With Stillinger-Weber (force field), we obtain for HgZn2STeSe (Cm) a volume of 25 Å³ per atom.

Calculations on BaSrPdAl (R3m, #160) with PET-OMat-S (machine-learned potential) yield a volume of 37 Å³ per atom.

Calculations on V3Cr2Ru (P4/mmm) with PET-OMat-S (machine-learned potential) yield a volume of 13 Å³ per atom.

With r2SCAN, we obtain for MnFe<sub>4</sub>Ge<sub>3</sub> (Im-3m, #229) (remark: doubtful) a volume of 12 Å³ per atom.